Calculated properties

dissociation of adsorbed RhCl(CO)2 into adsorbed Rh(CO)2 and Cl on Al/Rh-terminated RhAl(110) at a preadsorbed Rh coverage of 15.8 nm⁻², A = 1.01 nm² | r2SCAN+rVV10//rev-vdW-DF2 (remark: the same calculation in rev-vdW-DF2 missed its lab check on clean surfaces' barriers; the clean surface's value is doubtful) | energy of the transition state less that on the clean surface, both relative to the gas: -0.90 eV
elementary step Ti(C6H6)2* → Ti(C6H6)* + C6H6* on the Si-terminated C54-TiSi2(111) slab bearing 8.8 additional Si adatoms per nm², A = 1.82 nm² | RPBE//rev-vdW-DF2 (remark: the search may have missed a lower arrangement of the layer; DFT didn't follow the whole path; the clean surface's value is doubtful) | energy of the transition state less that on the clean surface, both relative to the gas: -1.02 eV
reaction Ir(cod)(Cp)* → Ir(cyclo[CCH2CH2CHCHCH2CH2CH])(Cp)* + H* on Ir(111) precovered with 5.6 CO per nm², 1.61 nm² cell, cod: 1,5-cyclooctadiene | RPBE//rev-vdW-DF2 | energy of the transition state less that on the clean surface, both relative to the gas: 0.54 eV
elementary step HCOOH* → COOH* + H* on EtCp-covered Rh(111) (1.9 EtCp nm⁻²), A = 1.57 nm² | optB88-vdW//rev-vdW-DF2 (remark: the same calculation in rev-vdW-DF2 missed its lab check on clean surfaces' barriers; the clean surface's cell may differ in width; the clean surface's value is doubtful) | energy of the transition state less that on the clean surface, both relative to the gas: 0.05 eV
dissociation of adsorbed (CH3)2NNH2 into CH3N(CH2)NH2* and H* on Ru(0001) bearing 1.3 hexafluoroacetylacetonate per nm², 1.59 nm² cell, hfac: hexafluoroacetylacetonate | rev-vdW-DF2 (remark: this method missed its lab check on clean surfaces' barriers; the clean surface's cell may differ in width) | energy of the transition state less that on the clean surface, both relative to the gas: -0.67 eV
MoOCl4* → MoCl4* + O* on Mo(321) precovered with 5.4 Si/nm², A = 1.11 nm² | rev-vdW-DF2 (remark: this method missed its lab check on clean surfaces' barriers; the barrier may be too high, as the path starts above the reactants' lowest state; the clean surface's value is doubtful; further bonds break past the saddle) | energy of the transition state less that on the clean surface, both relative to the gas: 2.69 eV
the reaction MoOCl* → MoO* + Cl* on Si-terminated Mo3Si(110) precovered with 14.8 Si per nm², 1.35 nm² cell | rev-vdW-DF2 (remark: this method missed its lab check on clean surfaces' barriers; the layer has a lower arrangement that the search missed; the surface itself rearranges) | energy of the transition state less that on the clean surface, both relative to the gas: -0.36 eV
reaction SiHCl3* → SiHCl2* + Cl* on Ni/Si-terminated NiSi(111) precovered with 6.9 Cl per nm², A = 1.16 nm² | RPBE//rev-vdW-DF2 (remark: the layer rearranges into a higher form than its reference, and a lower one may exist; the clean surface was searched harder than the layer; it binds differently on the clean surface) | energy of the transition state less that on the clean surface, both relative to the gas: 1.95 eV
SiCl4* → SiCl3* + Cl* on Ru/Si-terminated RuSi(110) (CsCl-type) with 12.3 O per nm² already adsorbed, A = 0.97 nm² | RPBE//rev-vdW-DF2 (remark: the layer has a lower arrangement that the search missed; the surface itself rearranges; counts from the reactant's rearranged layer; the search may have missed a lower arrangement of the layer; may include a further rebuilding of the surface; only an estimate, as no saddle converged; DFT didn't follow the whole path; the clean surface's value is doubtful) | energy of the transition state less that on the clean surface, both relative to the gas: 1.15 eV
the reaction NiCp(NO)* → Ni(NO)* + (Cp)* on Ni-terminated δ-Ni2Si(100) (axes b < a < c) precovered with 4.8 I per nm², 1.05 nm² cell | r2SCAN+rVV10//rev-vdW-DF2 (remark: the same calculation in rev-vdW-DF2 missed its lab check on clean surfaces' barriers; the saddle has no imaginary mode on a rigid slab; the clean surface was searched harder than the layer; it binds differently on the clean surface) | energy of the transition state less that on the clean surface, both relative to the gas: 1.29 eV
reaction SiH3CH3* → CH3* + SiH3* on Si-terminated PtSi(011) (axes b < a < c) precovered with 17.7 Pt per nm², A = 1.58 nm² | rev-vdW-DF2 (remark: this method missed its lab check on clean surfaces' barriers; only an estimate, as no saddle converged; it binds differently on the clean surface) | energy of the transition state less that on the clean surface, both relative to the gas: -0.76 eV
bond scission in AlH(CH3)2* to give AlH(CH3)* and CH3* on Al-terminated RuAl(100) with a pre-existing F adlayer of 13.0 atoms per nm², A = 1.07 nm² | RPBE//rev-vdW-DF2 (remark: the barrier may be too high, as the path starts above the reactants' lowest state; the saddle has no imaginary mode on a rigid slab; the surface itself rearranges; the layer rearranges into a higher form than its reference, and a lower one may exist; the saddle is mainly another motion than the bond's breaking; it binds differently on the clean surface) | energy of the transition state less that on the clean surface, both relative to the gas: 1.47 eV
the reaction Al(CH3)2Cl* → Al(CH3)Cl* + CH3* on Al/Ir-terminated IrAl(110) precovered with 2.9 PF3 per nm², 1.02 nm² cell | RPBE//rev-vdW-DF2 (remark: the saddle has no imaginary mode on a rigid slab; the clean surface's value is doubtful) | energy of the transition state less that on the clean surface, both relative to the gas: 1.05 eV
reaction Al(CH3)2Cl* → Al(CH3)2* + Cl* on Al-terminated θ-CuAl2(001) precovered with 2.2 dmap per nm², 1.83 nm² cell, dmap: 1-dimethylamino-2-propoxide | r2SCAN+rVV10//rev-vdW-DF2 (remark: the same calculation in rev-vdW-DF2 missed its lab check on clean surfaces' barriers; the surface itself rearranges; getting through the layer probably has a higher barrier; it binds differently on the clean surface; the clean surface's cell may differ in width) | energy of the transition state less that on the clean surface, both relative to the gas: 0.07 eV
the reaction Si3H8* → SiH3SiH2* + SiH3* on Si-terminated MnP-type RhSi(011) (axes b < a < c) precovered with 10.1 F per nm², 1.58 nm² cell | rev-vdW-DF2 (remark: this method missed its lab check on clean surfaces' barriers; the layer has a lower arrangement that the search missed; the surface itself rearranges; counts from the reactant's rearranged layer; the top may be too high, as its layer is in a higher form than the reactant's; may include a further rebuilding of the surface; only an estimate, as no saddle converged; it binds differently on the clean surface; the clean surface's value is doubtful) | energy of the transition state less that on the clean surface, both relative to the gas: 0.72 eV
reaction H2* → 2 H* on Al-terminated Al3Ta(110) precovered with 6.5 I per nm², A = 1.4 nm² | RPBE//rev-vdW-DF2 (remark: the layer has a lower arrangement that the search missed; the layer rearranges into a higher form than its reference, and a lower one may exist; the saddle is mainly another motion than the bond's breaking; it binds differently on the clean surface) | energy of the transition state less that on the clean surface, both relative to the gas: -0.10 eV
the reaction Ni(iPr-amd)2* → Ni(iPr-amd)* + iPr-amd* on Al/Ni-terminated NiAl(110) precovered with 8.5 H per nm², 1.64 nm² cell, iPr-amd: N,N'-diisopropylacetamidinate | r2SCAN+rVV10//rev-vdW-DF2 (remark: the same calculation in rev-vdW-DF2 missed its lab check on clean surfaces' barriers; the barrier may be far too high, as the path may not begin at the reactant's lowest pose; the surface itself rearranges; the clean surface was searched harder than the layer; DFT didn't follow the whole path; it binds differently on the clean surface) | energy of the transition state less that on the clean surface, both relative to the gas: 1.07 eV
the reaction Sc(MeCp)3* → Sc(cyclo[C(CH2)CHCHCHCH])(MeCp)2* + H* on Al/Sc-terminated Al3Sc(111) precovered with 6.9 H per nm², 2.03 nm² cell | r2SCAN+rVV10//rev-vdW-DF2 (remark: the same calculation in rev-vdW-DF2 missed its lab check on clean surfaces' barriers; the barrier may be too high, as the path starts above the reactants' lowest state; the search may have missed a lower arrangement of the layer) | energy of the transition state less that on the clean surface, both relative to the gas: 0.62 eV
Cl loss from Nb(CH3)3Cl2* to give Nb(CH3)3Cl* and Cl* on the Si-terminated (10-12) facet of NbSi2 already carrying 5.2 I adatoms per nm², A = 1.53 nm² | rev-vdW-DF2 (remark: this method missed its lab check on clean surfaces' barriers; the surface itself rearranges; the layer rearranges into a higher form than its reference, and a lower one may exist; it binds differently on the clean surface) | energy of the transition state less that on the clean surface, both relative to the gas: 2.63 eV
the reaction SiH3N(CH3)2* → N(CH3)2* + SiH3* on Si-terminated TaSi2(10-12) precovered with 7.9 CH3O per nm², 1.53 nm² cell | RPBE//rev-vdW-DF2 (remark: the layer has a lower arrangement that the search missed; the surface itself rearranges; counts from the reactant's rearranged layer; the top may be too high, as its layer is in a higher form than the reactant's; the search may have missed a lower arrangement of the layer; may include a further rebuilding of the surface; only an estimate, as no saddle converged; it binds differently on the clean surface) | energy of the transition state less that on the clean surface, both relative to the gas: 3.28 eV
SiH2Cl2* → SiH2Cl* + Cl* over Si-terminated CoSi2(111) in the presence of 1.3 iPr-amd per nm², 1.49 nm² cell, iPr-amd: N,N'-diisopropylacetamidinate | optB88-vdW//rev-vdW-DF2 (remark: the same calculation in rev-vdW-DF2 missed its lab check on clean surfaces' barriers; the clean surface was searched harder than the layer; the clean surface's cell may differ in width) | energy of the transition state less that on the clean surface, both relative to the gas: 0.04 eV
H loss from SiH2Cl2* to give SiHCl2* and H* on the Si-terminated (111) facet of NiSi2 already carrying 15.6 Ni adatoms per nm², A = 1.15 nm² | rev-vdW-DF2 (remark: this method missed its lab check on clean surfaces' barriers; it binds differently on the clean surface; the top lies below the separated reactants or products) | energy of the transition state less that on the clean surface, both relative to the gas: -1.90 eV
reaction Co(Me-amd)2* → Co(CH3NC(CH3)NCH2)(Me-amd)* + H* on Co/Si-terminated CoSi(100) precovered with 3.8 I per nm², 1.56 nm² cell, Me-amd: N,N'-dimethylacetamidinate | r2SCAN+rVV10//rev-vdW-DF2 (remark: the same calculation in rev-vdW-DF2 missed its lab check on clean surfaces' barriers; the barrier may be far too high, as the path may not begin at the reactant's lowest pose; the search may have missed a lower arrangement of the layer; the clean surface was searched harder than the layer; the slab's lower magnetic state isn't used; may be bound too weakly, as this method favours another spin; it binds differently on the clean surface) | energy of the transition state less that on the clean surface, both relative to the gas: 1.23 eV